| formula | space group | case | functional | remark | result |
|---|---|---|---|---|---|
| monoclinic IGZO (InGaZnO₄) | No. 10 | nearest-neighbor Li_Zn–V_O pair, with its cations ordered, in its lowest form at each charge | DD-r2SCAN | not checked against measurements | charge-state -1 relaxation volume, Fermi level pinned to the valence band edge -4.1 Å3; relaxation volume in charge state -1 with the Fermi level at the conduction band minimum -7.7 Å3; dE_f/dε_∥ ((001) biaxial strain, tension positive, charge state -1, E_F = E_VBM) 11 meV/%; dE^f/dε under [100] uniaxial tension, charge state -1, E_F = E_V 22 meV/% |
| zinc-blende Si₀.₅Ge₀.₅ | - | P_Si, an ordered alloy, in its lowest form at each charge | DFT (r2SCAN) | the same atoms are lower as another defect; not checked against measurements | charge-state +1 relaxation volume, Fermi level pinned to the valence band edge -0.6 Å3; relaxation volume in charge state +1 with the Fermi level at the conduction band minimum -3.4 Å3; dE_f/dε_∥ ((001) biaxial strain, tension positive, charge state +1, E_F = E_VBM) 4 meV/%; dE^f/dε under [110] uniaxial tension, charge state +1, E_F = E_V 2 meV/% |
| orthorhombic hafnia (HfO₂) | No. 29 | nearest-neighbor Hᵢ–Oᵢ pair, in its lowest form at each charge | DD-r2SCAN | not checked against measurements | charge-state -1 relaxation volume, Fermi level pinned to the valence band edge 9.4 Å3; relaxation volume in charge state -1 with the Fermi level at the conduction band minimum 7.6 Å3; dE_f/dε_∥ ((001) biaxial strain, tension positive, charge state -1, E_F = E_VBM) -109 meV/%; dE^f/dε under [100] uniaxial tension, charge state -1, E_F = E_V -30 meV/% |
| HfZrO4 | Pc | interstitial Ag, an ordered alloy, in the lowest form on its migration path | DFT (PBEsol) | a rival form or path lies close; not checked against measurements | charge-state +1 relaxation volume, Fermi level pinned to the valence band edge 16.0 Å3; relaxation volume in charge state +1 with the Fermi level at the conduction band minimum 18.2 Å3 |
| beta-silicon nitride | - | Tiᵢ, in its lowest form at each charge | hybrid DFT (HSE06) | not checked against measurements | charge-state +1 relaxation volume, Fermi level pinned to the valence band edge 2.8 Å3; relaxation volume in charge state +1 with the Fermi level at the conduction band minimum 5.0 Å3 |
| diamond cubic silicon | - | nearest-neighbor Ga_Si–Cuᵢ pair, in its lowest form at each charge | hybrid DFT (HSE06) | - | relaxation volume of the defect with charge 0 8.8 Å3; strain derivative of the formation energy in charge state 0 under tensile biaxial strain in the (001) plane -68 meV/%; strain derivative of the defect formation energy for uniaxial stress along [110] (tensile strain positive), charge state 0, minimum over defect orientations -36 meV/%; strain derivative of the defect formation energy for uniaxial stress along [110] (tensile strain positive), charge state 0, maximum over defect orientations -28 meV/% |
| α-aluminum oxide | - | Mo_Al, in its lowest form at each charge | DD-r2SCAN | not checked against measurements | charge-state -1 relaxation volume, Fermi level pinned to the valence band edge 11.0 Å3; relaxation volume in charge state -1 with the Fermi level at the conduction band minimum 3.0 Å3 |
| wurtzite aluminum nitride | No. 186 | Hᵢ, in its lowest form at each charge | DD-r2SCAN | not checked against measurements | charge-state -1 relaxation volume, Fermi level pinned to the valence band edge 4.0 Å3; relaxation volume in charge state -1 with the Fermi level at the conduction band minimum -3.1 Å3; dE_f/dε_∥ ((001) biaxial strain, tension positive, charge state -1, E_F = E_VBM) -125 meV/%; dE^f/dε under [100] uniaxial tension, charge state -1, E_F = E_V -44 meV/% |
| α-quartz silicon dioxide | No. 154 | nearest-neighbor N_O–Cuᵢ pair, in its lowest form at each charge | hybrid DFT (HSE06) | energies and stresses disagree on it; not checked against measurements | charge-state +2 relaxation volume, Fermi level pinned to the valence band edge 4.9 Å3; relaxation volume in charge state +2 with the Fermi level at the conduction band minimum 38.6 Å3 |
| hcp ruthenium metal | - | nearest-neighbor Ga_Ru–V_Ru pair, in the lowest form on its migration path | DFT (r2SCAN) | a rival form or path lies close; the same calculation in PBEsol missed its lab check | defect relaxation volume -3.2 Å3 |
| 4H-silicon carbide | No. 186 | Zrᵢ, in the lowest form on its migration path | DFT (PBEsol) | not checked against measurements | charge-state +4 relaxation volume, Fermi level pinned to the valence band edge 21.6 Å3; relaxation volume in charge state +4 with the Fermi level at the conduction band minimum 22.3 Å3 |
| ZnTe | F-43m | interstitial H next to interstitial H, in its lowest form at each charge | DD-r2SCAN | not checked against measurements | relaxation volume of the defect with charge 0 6.4 Å3; (dE_f/dε_∥)_min over orientations, (001) biaxial strain, tension positive, q = 0 -23 meV/%; biaxial strain coefficient of the defect formation energy ((001) plane, tensile positive), highest value over all orientations, charge state 0 -16 meV/%; strain derivative of the defect formation energy for uniaxial stress along [110] (tensile strain positive), charge state 0, minimum over defect orientations -11 meV/%; strain derivative of the defect formation energy for uniaxial stress along [110] (tensile strain positive), charge state 0, maximum over defect orientations -8 meV/% |